When wurtzite AlN with Si on 6.25% of the cation sites and compensating vacancies on 2.08% of the cation sites (stress-free, one quasi-random Al44Si3N48 cell) is calculated with r2SCAN+rVV10 (remark: this method missed its lab check), the electromechanical coupling coefficient k_t² is 6.9 %.